Calculated properties

The (11-2) facet of monoclinic LaSbO₄ [P2₁/c] was studied in r2SCAN+rVV10, where its specific surface energy equals 0.99 J/m². Within r²SCAN, the (101) facet of tetragonal PdInSb [P4₂/mmc] is found to have a specific surface energy of 0.58 J/m².